transition-state theory on r2SCAN+rVV10 run on amorphous SiO2 with 4.1×10¹⁴ OH/cm², tetrakis(dimethylamido)zirconium adsorbed on a full inhibitor layer of acetic acid (bound by AcOH + OH* → C2H3O2* + H2O; 3.4 per nm²), less one molecule per cell,, in-plane cell area 1.45 nm², pressure of the gas 10 Pa (remark: not checked against measurements; one patch of a glass that a learned potential made; the slab has a lower form; with estimated vibrations) finished: log10 of the fractional coverage of physisorbed or chemisorbed intact molecules in equilibrium with the gas at 250 °C, not counting reactions = -9.4
transition-state theory on rev-vdW-DF2//r2SCAN+rVV10 run on pristine (100) surface of TiN, Si2Cl6 adsorbed, in-plane cell area 1.16 nm², pressure of the gas 10 Pa (remark: not checked against measurements; the adsorbed molecule has a nearly broken bond) finished: log10 of the fractional coverage of physisorbed or chemisorbed intact molecules in equilibrium with the gas at 250 °C, not counting reactions = 0.0
transition-state theory on rev-vdW-DF2//r2SCAN+rVV10 run on amorphous Si3N4 with 4.3 NH2 and 4.3 NH per nm², bis(ethylcyclopentadienyl)ruthenium adsorbed on a full inhibitor layer of benzoic acid (bound by PhCOOH + NH2* → C7H5O2* + NH3; 4.3 per nm²), less one molecule per cell,, 1.16 nm² cell, gas at 10 Pa (remark: not checked against measurements; one patch of a glass that a learned potential made; the slab has a lower form; with estimated vibrations) finished: log10 of the fractional coverage of physisorbed or chemisorbed intact molecules in equilibrium with the gas at 250 °C, not counting reactions = -8.4
transition-state theory on r2SCAN+rVV10 run on W(110) (clean surface), (cyclopentadienyl)tris(dimethylamido)hafnium adsorbed on a full inhibitor layer of benzotriazole (bound by benzotriazole → C6H5N3*; 2.0 per nm²), in-plane cell area 1.48 nm², pressure of the gas 10 Pa (remark: not checked against measurements; the adsorbed precursor has a lower state, perhaps behind a barrier; with estimated vibrations) finished: log10 of the fractional coverage of physisorbed or chemisorbed intact molecules in equilibrium with the gas at 250 °C, not counting reactions = -4.0
transition-state theory on optB88-vdW//r2SCAN+rVV10 run on bare Cu(111), RuO4 adsorbed on a full inhibitor layer of pyrrole (bound by pyrrole → C4H4N* + ½ H2; 4.0 per nm²), 1.48 nm² cell, gas at 10 Pa (remark: not checked against measurements; with estimated vibrations) finished: log10 of the fractional coverage of physisorbed or chemisorbed intact molecules in equilibrium with the gas at 250 °C, not counting reactions = 0.0
transition-state theory on rev-vdW-DF2//r2SCAN+rVV10 run on bare Ru(0001), (cyclopentadienyl)tris(dimethylamido)hafnium adsorbed on a full inhibitor layer of butylphosphonic acid (bound by BuPO3H2 → PC4H10O3* + ½ H2; 5.7 per nm²), less one molecule per cell,, 1.57 nm² cell, gas at 10 Pa (remark: not checked against measurements; the reference layer relaxed to a lower form; with estimated vibrations) finished: log10 of the fractional coverage of physisorbed or chemisorbed intact molecules in equilibrium with the gas at 250 °C, not counting reactions = -10.7
transition-state theory on optB88-vdW//r2SCAN+rVV10 run on amorphous HfO2 with 6.7×10¹⁴ OH/cm², MoCl5 adsorbed on a full inhibitor layer of bis(dimethylamino)dimethylsilane (bound by SiMe2(NMe2)2 + H* → SiC4H12N* + C2H7N; 1.7 per nm²), in-plane cell area 1.19 nm², pressure of the gas 10 Pa (remark: not checked against measurements; one patch of a glass that a learned potential made; with estimated vibrations) finished: log10 of the fractional coverage of physisorbed or chemisorbed intact molecules in equilibrium with the gas at 400 °C, not counting reactions = -6.8
transition-state theory on HSE06-D3(BJ)//r2SCAN+rVV10 run on amorphous Al2O3 with 7.2 OH per nm², tetrakis(dimethylamido)hafnium adsorbed on a full inhibitor layer of acetylacetone (enol) (bound by Hacac + OH* → C5H7O2* + H2O; 3.6 per nm²), 1.11 nm² cell, gas at 10 Pa (remark: not checked against measurements; one patch of a glass that a learned potential made; the slab has a lower form; with estimated vibrations) finished: log10 of the fractional coverage of physisorbed or chemisorbed intact molecules in equilibrium with the gas at 250 °C, not counting reactions = -12.2